{"formula": "MgO5Zn4", "sg": "Imm2, no. 44", "case": "+2.4% [010] uniaxial strain", "xc": "r2SCAN meta-GGA", "energy relative to the unstrained cell [meV/atom]": 2.200, "uniaxial stress, positive in tension [GPa]": 2.541}
{"formula": "Li2FeNiO4", "sg": "I-4m2", "case": "-0.8% biaxial strain in the (110) plane", "xc": "SevenNet-0 (machine-learned potential)", "volume [Å³ per atom]": 8.9}
{"formula": "chalcopyrite beryllium silicon nitride", "case": "+1.6% [001] uniaxial strain", "xc": "DFT (PBEsol)", "hole mass (harmonic mean over directions) [m_e]": 0.845, "energy relative to the unstrained cell [meV/atom]": 2.021, "uniaxial stress, positive in tension [GPa]": 5.032}
{"formula": "AsBa2Br2Cs", "sg": "P-6m2, no. 187", "case": "(0001) in-plane biaxial strain of +0.75%", "xc": "DFT (PBE)", "computed smallest direct gap [eV]": 1.070}